First-principles data

Calculations on SrRh2(P2O7)2 (space group P-1) with GW (G0W0 from r2SCAN) yield a calculated band gap of 4.01 eV.
With DFT (r2SCAN), we obtain for BaSbO(BO3) (space group Pnma) a mean electron effective mass of 0.97 electron masses.
With DFT (r2SCAN), we obtain for Pd6CuIn3 (space group P21/m) an electrons per atom (filled shells, In 5p) of 2.0 and a band centre from the Fermi level (filled shells, In 5p) of -3.85 eV.
Calculations on KCu2(SO4)2(OH)·H2O (space group Cm) with r2SCAN shifted to the HSE06 gap yield a refractive index at long wavelengths of 1.66, an electronic permittivity of 2.76, a refractive index at 589 nm of 1.68, a birefringence at long wavelengths of 0.110, a birefringence at 589 nm of 0.125 and a Abbe number of 41.
With DFT (r2SCAN), we obtain for Mg2Ag2Ga3 (space group C2/m) an interband ε2 (0.5 eV) of 68, an interband ε2 (0.75 eV) of 57, an interband ε2 (1 eV) of 47, an interband ε2 (1.25 eV) of 33, an interband ε2 (1.5 eV) of 32 and an interband ε2 (2 eV) of 25.
With DFT (r2SCAN), we obtain for Y2ScAl2 (space group P4/mbm) an electrons per atom (filled shells, Y 4d) of 2.1, a band centre from the Fermi level (filled shells, Y 4d) of -1.18 eV, an electrons per atom (filled shells, Sc 3d) of 1.5, a band centre from the Fermi level (filled shells, Sc 3d) of -0.85 eV, an electrons per atom (filled shells, Al 3p) of 2.6 and a band centre from the Fermi level (filled shells, Al 3p) of -1.44 eV.
Calculations on K5EuMo4O16 (space group P2/m) with DFT (r2SCAN) yield a volume of 16.7 Å³ per atom.
With hybrid DFT (HSE06), we obtain for Li4BiSc3S8 (space group R-3m) a calculated band gap of 2.34 eV.